Simulation summary

α-cristobalite SiO2(101) with 4.9 single silanols per nm², band of the bend of OH bonded to Si (mixed with the motion of the slab's own bonds; Si-O stretch of OH bonded to Si; 4 modes per cell) at the reacting site before the step O-H* + HfCp(NMe2)3 → O-Hf(C5H5)(NMe2)2* + HNMe2, 1.6 nm² cell; r²SCAN+rVV10; share of the assigned vibration in the band: 53 %